DFT results

CuPtF6 (R-3), +2% uniaxial strain along [0001]; r²SCAN (remark: without LO-TO splitting); top zone-centre optical mode: 569 cm⁻¹
SnCa₈GeP₂ (No. 139), at 3 GPa; r²SCAN (remark: without LO-TO splitting); top zone-centre optical mode: 249 cm⁻¹
GaAlTa₈Ge₂ (No. 89), -1.2% biaxial strain in the (001) plane; r²SCAN (remark: without LO-TO splitting); top zone-centre optical mode: 415 cm⁻¹
AlCuMo₂ (No. 123), on the lattice of Ti2CuAl; r²SCAN (remark: without LO-TO splitting); top zone-centre optical mode: 353 cm⁻¹
GaY₂Sc₃N₆ (No. 156); PET-MAD-S 1.6 (machine-learned potential) (remark: without LO-TO splitting); top zone-centre optical mode: 756 cm⁻¹
Zr₃Sb (No. 59); GGA-PBEsol (remark: without LO-TO splitting); top zone-centre optical mode: 205 cm⁻¹
Sn₃Si₇ (No. 119); SevenNet-0 (machine-learned potential) (remark: without LO-TO splitting); top zone-centre optical mode: 425 cm⁻¹
NbSrSbO₆ (No. 8), on the lattice of BaNbSbO6; r²SCAN (remark: without LO-TO splitting); top zone-centre optical mode: 821 cm⁻¹